C28H20N2O2S2 in P21/c (at 0.5 GPa) was studied in HSE06+D3(BJ), where its calculated smallest valence-to-conduction band gap at the same k-point equals 1.932 eV.
orthorhombic AgBaNaSe2 in No. 67 was studied in DFT (LDA), where its calculated smallest valence-to-conduction band gap at the same k-point equals 0.945 eV.
Within HSEsol, rhombohedral BiLaMg2O6 in No. 146 is found to have a calculated smallest valence-to-conduction band gap at the same k-point of 3.480 eV.
triclinic AlC4Cs2InO12 in No. 2 (in the Cs2AlGaC4O12 lattice) was studied in hybrid DFT (HSE06), where its calculated smallest valence-to-conduction band gap at the same k-point equals 5.951 eV.